Calculated properties

Within DFT-r2SCAN, stannite Cu$_2$GeHgS$_4$ (I$\bar{4}$2m, no. 121) is found to have an electronic permittivity of 10.54, a lowest optical vibration of 44 cm⁻¹, a highest vibration at Γ, with the longitudinal shift of 381 cm⁻¹ and a frequency of Cu in step with its own copies of 125 cm⁻¹. Within DFT-r2SCAN, monoclinic CuLiO$_2$ (C2/m, no. 12) is found to have an electronic permittivity of 6.63. Within DFT-r2SCAN, orthorhombic Au$_2$LiPS$_4$ (I222, no. 23) is found to have an electronic permittivity of 5.38. rhombohedral AsLiTe$_2$ (R$\bar{3}$m, no. 166) was studied in HSE06+D3, where its electronic permittivity equals 21.20, its lowest optical vibration at Γ equals -32 cm⁻¹ and its highest vibration at Γ, with the longitudinal shift equals 326 cm⁻¹. Within DFT-r2SCAN, monoclinic ordered HgI$_{1.5}$Br$_{0.5}$ (Cm, no. 8) is found to have an electronic permittivity of 4.81. BeBrCl (Cmc21) was studied in DFT-r2SCAN, where its electronic permittivity equals 3.05. Within DFT-r2SCAN, SrAg2Sn2Te4 (R-3m) is found to have an electronic permittivity of 14.20. monoclinic Ca$_2$O$_5$W (P2$_1$/c, no. 14) was studied in DFT-r2SCAN, where its electronic permittivity equals 4.15, its lowest optical vibration at Γ equals 65 cm⁻¹, its highest vibration at Γ, with the longitudinal shift equals 875 cm⁻¹ and its mean frequency of the polar vibrations equals 156 cm⁻¹. Within DFT-r2SCAN, orthorhombic BaF$_6$Pb$_2$ (Immm, no. 71) is found to have an electronic permittivity of 2.85, a lowest optical vibration at Γ of 42 cm⁻¹, a highest vibration at Γ, with the longitudinal shift of 334 cm⁻¹ and a mean frequency of the polar vibrations of 90 cm⁻¹. Within DFT-r2SCAN, tetragonal N$_3$Na (I4/mcm, no. 140) is found to have an electronic permittivity of 2.71, a lowest optical vibration of 127 cm⁻¹, a highest vibration at Γ, with the longitudinal shift of 2196 cm⁻¹ and a polar coupling factor 1/ε∞ − 1/ε0 of 0.230. Experimentally, N3Na (R-3m) has an electronic permittivity of 2.2. triclinic F$_4$Hg$_3$O$_4$Te$_2$ (P$\bar{1}$, no. 2) was studied in DFT-HSE06, where its electronic permittivity equals 3.02, its lowest optical vibration at Γ equals 32 cm⁻¹ and its highest vibration at Γ, with the longitudinal shift equals 810 cm⁻¹. Within DFT-r2SCAN, tetragonal Ba$_2$Cl$_2$Se (I4/mmm, no. 139) is found to have an electronic permittivity of 4.48. trigonal AlKO$_4$Si (P31c, no. 159) was studied in DFT-r2SCAN, where its electronic permittivity equals 2.37. Within DFT-r2SCAN, rhombohedral Li$_8$O$_6$Sn (R$\bar{3}$, no. 148) is found to have an electronic permittivity of 3.06. orthorhombic MgNaO$_4$V (Cmcm, no. 63) was studied in DFT-r2SCAN, where its electronic permittivity equals 3.23, its lowest optical vibration at Γ equals 76 cm⁻¹, its highest vibration at Γ, with the longitudinal shift equals 1008 cm⁻¹, its lowest polar vibration equals 80 cm⁻¹ and its static birefringence equals 1.92. β-HgI$_2$O$_6$ was studied in DFT-r2SCAN, where its electronic permittivity equals 4.29, its lowest optical vibration at Γ equals 33 cm⁻¹, its highest vibration at Γ, with the longitudinal shift equals 802 cm⁻¹ and its mean frequency of the polar vibrations equals 73 cm⁻¹. Within DFT-r2SCAN, cubic Cs$_2$F$_6$Ge (Fm$\bar{3}$m, no. 225) is found to have an electronic permittivity of 2.02, a lowest optical vibration at Γ of 64 cm⁻¹ and a highest vibration at Γ, with the longitudinal shift of 618 cm⁻¹. monoclinic AgAuS (C2/m, no. 12) was studied in DFT-r2SCAN, where its electronic permittivity equals 9.11, its lowest optical vibration at Γ equals 6 cm⁻¹ and its highest vibration at Γ, with the longitudinal shift equals 376 cm⁻¹. Within DFT-r2SCAN, monoclinic ordered Zr$_{0.5}$Ti$_{0.5}$O$_2$ (P2/c, no. 13) is found to have an electronic permittivity of 5.66, a lowest optical vibration at Γ of 140 cm⁻¹, a highest vibration at Γ, with the longitudinal shift of 830 cm⁻¹ and a mean frequency of the polar vibrations of 229 cm⁻¹. rhombohedral Sc$_2$Se$_3$ (R$\bar{3}$m, no. 166) was studied in DFT-r2SCAN, where its electronic permittivity equals 7.39, its lowest optical vibration equals 62 cm⁻¹, its highest vibration at Γ, with the longitudinal shift equals 307 cm⁻¹, its largest principal refractive index equals 2.91 and its largest principal Born charge of Sc equals 4.34 e. Within DFT-r2SCAN, CsCeCuS3 (Cmcm) is found to have an electronic permittivity of 6.74, a lowest optical vibration of 46 cm⁻¹, a highest vibration at Γ, with the longitudinal shift of 323 cm⁻¹ and a frequency of Cu with the other atoms held of 135 cm⁻¹. KScSe2 (R-3m) was studied in DFT-r2SCAN, where its electronic permittivity equals 5.77, its lowest optical vibration at Γ equals 109 cm⁻¹, its highest vibration at Γ, with the longitudinal shift equals 295 cm⁻¹, its lowest polar vibration equals 155 cm⁻¹ and its static birefringence equals 1.34. Cu3N (Pm-3m) was studied in DFT-r2SCAN, where its electronic permittivity equals 12.55, its lowest optical vibration at Γ equals 93 cm⁻¹ and its highest vibration at Γ, with the longitudinal shift equals 678 cm⁻¹. Within DFT-r2SCAN, Zr2O3(C4O4) (Cmmm) is found to have an electronic permittivity of 3.39. Within DFT-r2SCAN, rhombohedral CsLuO$_2$ (R3m, no. 160) is found to have an electronic permittivity of 3.93, a lowest optical vibration at Γ of 47 cm⁻¹, a highest vibration at Γ, with the longitudinal shift of 485 cm⁻¹, a mean frequency of the polar vibrations of 174 cm⁻¹ and an ions' part of the static permittivity of 13.1. hexagonal Sb$_2$Se$_3$ (P6$_3$mc, no. 186) was studied in DFT-r2SCAN, where its electronic permittivity equals 8.63. When Sb2Se3 (Sb2S3 type, Pnma) is measured, the electronic permittivity is 14.5 (single crystal, in the basal plane, 90 K, infrared reflectivity). Within DFT-r2SCAN, tetragonal InO$_4$V (I4$_1$/amd, no. 141) is found to have an electronic permittivity of 4.44, a lowest optical vibration of 47 cm⁻¹, a highest vibration at Γ, with the longitudinal shift of 954 cm⁻¹ and a width of negative permittivity between 770 and 1250 cm⁻¹ of 156 cm⁻¹. triclinic ClO$_7$TaW (P$\bar{1}$, no. 2) was studied in DFT-r2SCAN, where its electronic permittivity equals 4.48. Within DFT-r2SCAN, CsBiF6 (R-3) is found to have an electronic permittivity of 2.22, a lowest optical vibration at Γ of 65 cm⁻¹ and a highest vibration at Γ, with the longitudinal shift of 578 cm⁻¹. tetragonal Nd$_2$O$_5$S$_2$Ti$_2$ (I4/mmm, no. 139) was studied in DFT-r2SCAN, where its electronic permittivity equals 6.20, its lowest optical vibration equals 63 cm⁻¹, its highest vibration at Γ, with the longitudinal shift equals 1027 cm⁻¹, its largest principal refractive index equals 2.49 and its largest principal Born charge of Ti equals 7.12 e. monoclinic F$_8$Hf$_7$O$_{10}$ (P2/m, no. 10) was studied in DFT-HSE06, where its electronic permittivity equals 3.16, its lowest optical vibration at Γ equals 27 cm⁻¹ and its highest vibration at Γ, with the longitudinal shift equals 898 cm⁻¹. tetragonal K$_3$O$_8$V (I$\bar{4}$2m, no. 121) was studied in DFT-r2SCAN, where its electronic permittivity equals 2.80, its lowest optical vibration at Γ equals 52 cm⁻¹, its highest vibration at Γ, with the longitudinal shift equals 965 cm⁻¹ and its mean frequency of the polar vibrations equals 69 cm⁻¹.